DFT results

Crystal	Symmetry	System	Functional	Remark	Classical e⁻ capture barrier (CCD curve crossing, q$_{initial}$ = +1) [eV]	Electron capture barrier from Marcus theory (initial charge state +1) [eV]	Classical thermal barrier for hole capture from the 1D configuration-coordinate model, starting charge state 0 [eV]	Hole capture barrier from Marcus theory (initial charge state 0) [eV]
InGaZnO$_{4}$ (IGZO)	No. 10	Ag$_{Ga}$ defect, ordered-cation model, N↑ − N↓ equivalent to 1 μB at q = +1 and 0 μB at q = 0	HISS	such barriers missed their lab check, and real ones can be far lower	0.70	0.84	0.02	0.04
4H-silicon carbide	-	silicon-site vanadium, Si_k site, net magnetic moment 0 μB when the charge is +1 and 1 μB when it is 0	r²SCAN	such barriers missed their lab check, and real ones can be far lower	1.43	1.34	0.37	0.35